First-principles data

Measurements on Sc (P63/mmc) find a density of 2.99 g/cm³ (hex) and a = 3.309, c = 5.255 Å (hcp). DFT-PBEsol predicts that hcp scandium has a density of 3.159 g/cc, a nearest-neighbor distance averaged over all atoms of 3.168 Å, a unit-cell edge length a of 3.277 Å, a cell parameter along the c axis of 5.082 Å and a ⟨d⟩ from the Sc site to its 12 NNs of 3.223 Å.

PET-OMAD-S (machine-learned potential) predicts that Pb3Si (P-4m2) has a volume of 35.3 Å³/atom.

DFT (r2SCAN) gives In2 Pt1 (Fm3̄m, no. 225) (remark: without LO-TO splitting) a highest Γ-point phonon frequency of 137 cm-1.

rVV10 gives WCr3O12 (Pm) a CBM effective mass of 1.82 m_0.

DFT-PBEsol gives TiVCN (P4/mmm) (+3% uniaxial strain along [001], other dimensions held) a calculated VBM–CBM gap of 0.00 eV.

PET-OMAD-S (machine-learned potential) gives N2 Nb1 Ta1 (P6̄m2, no. 187) (under biaxial strain of +1% in the (0001) plane) an energy relative to the unstrained structure of 3.704 meV per atom and a ⟨σ_∥⟩ (tension positive) of 5.587 GPa.

DFT-PBE gives C7 Ta5 W2 (R3̄m, no. 166) a volume of 11.0 Å³/atom.

DFT-PBEsol gives C2 Cr1 N2 Nb3 (Cm, no. 8) a ΔH_f of -0.64 eV/atom.

DFT (r2SCAN) predicts that RuFe2Pd (P4/mmm) (at 2 GPa) (remark: doubtful) has a volume of 13.5 Å³/atom.

DFT (LDA) gives In6 N1 P5 (P31m, no. 157) a calculated VBM–CBM gap of 0.00 eV.

MS2 predicts that As1 W1 (I4₁md, no. 109) has a calculated VBM–CBM gap of 0.00 eV.

TPSS gives C1 Hf3 N4 Zr2 (R3m, no. 160) (in the unit cell of Hf₃Ti₂CN₄) (remark: doubtful) a density of states within about 0.2 eV of the Fermi energy of 0.287 states/eV per atom.

Stillinger-Weber (force field) gives Cd1 Hg2 Te4 Zn1 (P4̄2m, no. 111) (uniaxial strain ∥ [001]: +2%) (remark: without LO-TO splitting) a highest Γ-point phonon frequency of 247 cm-1.

PBE+D3(BJ) predicts that F2 I1 Rb1 (R3̄m, no. 166) has a ΔH_f of -1.94 eV/atom.

PBE+D3 predicts that Ga2 In2 Se3 Te1 (P3m1, no. 156) (-2.4% biaxial (0001) strain at constant perpendicular cell length) has a calculated VBM–CBM gap of 0.65 eV.

DFT (r2SCAN) predicts that Br4 Cd2 F2 Zn1 (Immm, no. 71) has a relative energy vs. I4/mmm ordering of -38.61 meV per atom.

DFT-PBE predicts that Al6 O12 Sr1 Zr1 (C2, no. 5) (under biaxial strain of -1% in the (100) plane) has a largest Sr–ligand distance in the first coordination shell of 2.390 Å and an out-of-plane strain normal to (100) of 0.494 %.

DFT-PBE gives B1 Ga1 P2 (P3m1, no. 156) (uniaxial strain ∥ [0001]: +2%) a volume of 16.3 Å³/atom.

DFT-PBEsol gives C2 V1 W1 (Pmm2, no. 25) (in the unit cell of TaWC₂) a density of states within about 0.2 eV of the Fermi energy of 0.844 states/eV per atom and an average Fermi velocity of 2.654 10⁵ m/s.

SCAN predicts that Al6 Nb1 Ti2 (C222, no. 21) has a density of states within about 0.2 eV of the Fermi energy of 0.993 states/eV per atom.

PET-OMat-S (machine-learned potential) gives Al2 Co1 Ta1 (P4/mmm, no. 123) a G_VRH of 78.09 GPa, a Young's modulus (Voigt–Reuss–Hill average) of 201.0 GPa, a second-order elastic constant C11 of 227.4 GPa, a second-order elastic constant C12 of 132.8 GPa, a second-order elastic constant C13 of 111.0 GPa and a second-order elastic constant C33 of 248.8 GPa.

HSEsol gives F1 H6 Na1 O6 S1 (R3, no. 146) a calculated VBM–CBM gap of 6.44 eV.

DFT-PBE predicts that Hf1 O6 Sr2 Zr1 (P4/mcc, no. 124) (remark: doubtful: it includes the strain energy of another functional's geometry) has a ΔH_f of -3.44 eV/atom.

DFT (r2SCAN) predicts that half-Heusler ScPtSb has a Poisson's ratio (Voigt–Reuss–Hill average) of 0.291, a longitudinal wave velocity of the polycrystalline aggregate of 4.636 km s⁻¹, a polycrystalline shear wave velocity of 2.518 km s⁻¹ and a Debye characteristic temperature from elastic data of 301.3 K.